- CsO2RbZn in I4mm: GW (G0W0 from HSE06) calculated VBM–CBM gap 4.37 eV
- TiVRhGa in F-43m: HISS calculated VBM–CBM gap 1.09 eV
- Co2NiSi6 in P-3m1: hybrid DFT (HSE06) calculated VBM–CBM gap 0.00 eV
- Cd2HfSnO6 in R3, +3% biaxial strain in the (0001) plane, other dimensions held: hybrid DFT (HSE06) calculated VBM–CBM gap 3.17 eV
- CaMgZn in I4mm: SCAN calculated VBM–CBM gap 0.00 eV
- Mg2N2Zn in I4/mmm: WC calculated VBM–CBM gap 0.36 eV
- Al2GaInP4 in Pmm2: hybrid DFT (HSE06) calculated VBM–CBM gap 2.21 eV
- CNO2Y4 in I4/mmm, in the Sc4CNO2 lattice: r2SCAN+rVV10 calculated VBM–CBM gap 0.00 eV